DFT results

r²SCAN+U predicts that the (10-1) surface of NdNiB5O10 [P21/c] (ending in O over B (out of BO), half a plane of O, O (out of BO) and O) (remark: 4f levels left out) has a filled surface states above valence top of 1.35 eV and a tensile surface stress averaged over directions of 1.4 N/m.

DFT-r2SCAN gives the (101̄) face of monoclinic KZn(BH₄)Cl₂ [P2₁/m] (Cl-terminated, with H and ZnBH₂ beneath) a filled surface states above valence top of 0.44 eV and a tensile surface stress averaged over directions of 0.2 N/m.

DFT-r2SCAN gives the (0001) surface of LiSrP [P63/mmc] (ending in half a plane of LiP over Sr) a filled surface states above valence top of 0.14 eV, an empty surface states below conduction bottom of 0.45 eV and a tensile surface stress averaged over directions of 0.1 N/m.

DFT-r2SCAN gives the (0001) surface of MgSiTeO6 [P-31c] (ending in half a plane of Mg over 3 O) a filled surface states above valence top of 0.20 eV and a tensile surface stress averaged over directions of -2.8 N/m.

r²SCAN+rVV10 gives the (110) face of cubic BaCl₂ (BaCl₂-terminated, with BaCl₂ beneath) a filled surface states above valence top of 0.54 eV and a tensile surface stress averaged over directions of 0.3 N/m.

DFT-r2SCAN gives the (101̄2) face of wadeite-type Rb₂TiSi₃O₉ (terminated by O (out of SiO), with O (out of RbO), O, Rb (out of RbO), O, Si, Si (out of SiO) and Rb beneath) a filled surface states above valence top of 1.80 eV, an empty surface states below conduction bottom of 0.38 eV and a tensile surface stress averaged over directions of 0.4 N/m.

DFT-r2SCAN gives the (101) surface of Y2Be2GeO7 [P-421m] (ending in Y over O) a filled surface states above valence top of 0.75 eV, an empty surface states below conduction bottom of 0.11 eV and a tensile surface stress averaged over directions of -0.2 N/m.

DFT-r2SCAN gives the (010) face of monoclinic YAsP₄ [P2₁/m] (terminated by half a plane of YAs, with P beneath) a filled surface states above valence top of 0.40 eV and a tensile surface stress averaged over directions of 1.0 N/m.

DFT-r2SCAN gives the (010) surface of wolframite-type GaTaO4 [P2/c] (ending in 2 O over Ga) a filled surface states above valence top of 0.14 eV and a tensile surface stress averaged over directions of 2.4 N/m.

DFT-r2SCAN gives the (111) face of cubic double perovskite Sr₂GaSbO₆ (terminated by half a plane of Ga, with SrO₃ beneath) a filled surface states above valence top of 0.50 eV and a tensile surface stress averaged over directions of -1.8 N/m.

r²SCAN+rVV10 predicts that the (101̄1) face of rhombohedral AgCSO₃F₃ [R3̄] (F-terminated, with O (out of AgO), F, C (out of CF), S, O, F (out of CF), O, Ag (out of AgO) and F beneath) has a filled surface states above valence top of 0.80 eV and a tensile surface stress averaged over directions of -0.1 N/m.

r²SCAN+U+rVV10 gives the (101̄) face of monoclinic NH₄V(NH₃)O(PO₄) [P2₁] (HO-terminated, with N beneath) a filled surface states above valence top of 0.25 eV and a tensile surface stress averaged over directions of 0.4 N/m.

r²SCAN+U gives the (110) face of tetragonal Ti₂VO₆ [P4₂/mnm] (terminated by 3 O, with Ti₄V₂O₆ beneath) a filled surface states above valence top of 0.46 eV and a tensile surface stress averaged over directions of 0.9 N/m.

DFT-r2SCAN predicts that the (130) face of monoclinic SrSnSiO₅ [C2/c] (terminated by 2 O, with O beneath) has a filled surface states above valence top of 1.28 eV, an empty surface states below conduction bottom of 1.18 eV and a tensile surface stress averaged over directions of 1.4 N/m.

DFT-r2SCAN gives the (100) surface of Ba2V2Te2O11 [P21/m] (ending in O (out of VO) over O, V (out of VO) and O) a filled surface states above valence top of 0.81 eV and a tensile surface stress averaged over directions of -0.1 N/m.

DFT-r2SCAN gives the (110) face of orthorhombic La₃GaO₆ [Cmc2₁] (O-terminated, with La, O and Ga beneath) a filled surface states above valence top of 0.14 eV, an empty surface states below conduction bottom of 0.62 eV and a tensile surface stress averaged over directions of 0.1 N/m.

DFT-r2SCAN gives the (101) surface of BaCe2ZnS5 [I4/mcm] (ending in half a plane of S over S and Ce) a filled surface states above valence top of 0.37 eV and a tensile surface stress averaged over directions of 0.0 N/m.

DFT-r2SCAN predicts that the (010) surface of ScGa3N4 [Cm] (ending in ScGa3N4 over ScGa3N4) has a filled surface states above valence top of 0.20 eV and a tensile surface stress averaged over directions of -0.1 N/m.

DFT-r2SCAN gives the (001) face of tetragonal LiGdCl₄ [I4₁/a] (terminated by 2 Cl, with LiGd beneath) a filled surface states above valence top of 0.17 eV and a tensile surface stress averaged over directions of 0.7 N/m.

DFT-r2SCAN gives the (010) face of orthorhombic HgP₂ [Pna2₁] (P-terminated, with Hg beneath) a filled surface states above valence top of 0.17 eV, an empty surface states below conduction bottom of 0.98 eV and a tensile surface stress averaged over directions of -0.2 N/m.

r²SCAN+rVV10 gives the (116) face of tetragonal Bi₃O₂S₃ [I4/mmm] (Bi₂S-terminated, with Bi beneath) a filled surface states above valence top of 0.15 eV and a tensile surface stress averaged over directions of -0.4 N/m.

DFT-r2SCAN gives the (100) face of triclinic SnP₂O₇ [P1̄] (terminated by 2 O, with O beneath) a filled surface states above valence top of 1.20 eV, an empty surface states below conduction bottom of 1.33 eV and a tensile surface stress averaged over directions of 1.3 N/m.

DFT-r2SCAN gives the (010) face of orthorhombic CsN₃O₄ [Pca2₁] (Cs-terminated, with O, O and N beneath) a filled surface states above valence top of 0.31 eV, an empty surface states below conduction bottom of 0.33 eV and a tensile surface stress averaged over directions of 0.0 N/m.

DFT-r2SCAN predicts that the (101) face of orthorhombic CaLa₂O₄ [Pnma] (LaO-terminated, with Ca beneath) has a filled surface states above valence top of 0.20 eV, an empty surface states below conduction bottom of 0.35 eV and a tensile surface stress averaged over directions of -1.0 N/m.

DFT-r2SCAN gives the (111̄) face of monoclinic BaGe₂F₆ [C2/c] (F-terminated, with Ge (out of GeF), F (out of GeF), F and Ge beneath) a filled surface states above valence top of 0.30 eV and a tensile surface stress averaged over directions of 0.1 N/m.

DFT-r2SCAN gives the (210) face of cubic Mg₃NF₃ [Pm3̄m] (terminated by half a plane of MgF₂, with Mg₂NF beneath) a filled surface states above valence top of 1.24 eV, an empty surface states below conduction bottom of 0.92 eV and a tensile surface stress averaged over directions of 0.3 N/m.

DFT-r2SCAN predicts that the (010) face of monoclinic Ca₂Mg₂As₃ [C2/m] (Ca₂Mg₂As₃-terminated, with Ca₂Mg₂As₃ beneath) has a filled surface states above valence top of 0.26 eV and a tensile surface stress averaged over directions of 0.0 N/m.

DFT-r2SCAN gives the (210) face of orthorhombic CaO₂ [Pna2₁] (O-terminated, with Ca beneath) a filled surface states above valence top of 0.43 eV, an empty surface states below conduction bottom of 0.21 eV and a tensile surface stress averaged over directions of 1.6 N/m.

DFT-r2SCAN predicts that the (101̄4) face of dolomite CaMg(CO₃)₂ [R3̄] (O-terminated, with O and CaMgC₂O₂ beneath) has a filled surface states above valence top of 0.41 eV and a tensile surface stress averaged over directions of 1.3 N/m.

r²SCAN+U predicts that the (001) surface of Ba7Ca2Mn3Cr2O20 [C2/m] (ending in O over half a plane of Ba and Cr) has a filled surface states above valence top of 0.15 eV and a tensile surface stress averaged over directions of -0.1 N/m.

DFT-r2SCAN gives the (110) surface of LiSbF4 [P213] (ending in F over Li) a filled surface states above valence top of 0.31 eV, an empty surface states below conduction bottom of 0.13 eV and a tensile surface stress averaged over directions of 0.2 N/m.

DFT-r2SCAN gives the (100) face of ST12 Ge (Ge-terminated, with Ge, Ge and Ge beneath) a filled surface states above valence top of 0.17 eV, an empty surface states below conduction bottom of 0.23 eV and a tensile surface stress averaged over directions of -0.7 N/m.